DFT results

Q: What does r²SCAN+rVV10 give for a surface Si atom (bonded to 3 N, and to N of the adsorbate; 0.1 Å below the adsorbate-free surface's top heavy atom) beside the adsorbed product of the step Hf(NEtMe)4 → Hf(NEtMe)3* + NEtMe* on bare (0001) β-Si3N4 (coverage 0.67 per nm²) (remark: the surface is metastable, as it has a lower form; the product may have lower forms)?
A: The length of the shortest silicon–nitrogen bond is 1.64 Å, the longest Si–N bond is 1.83 Å and the substrate–adsorbate bond distance d(Si–N) is 1.73 Å.